We ran HSE06 on a vacant As site close to the coherent, pseudomorphic In0.5Ga0.5P/GaAs(001) interface (d = 7.7 Å from interface 1 into GaAs, NN: 4 Ga) (remark: one site in one model; this method missed its lab check) and found that its isotropic Ga-69 hyperfine coupling of the atom with the most spin (charge state 0) is 1856.4 MHz.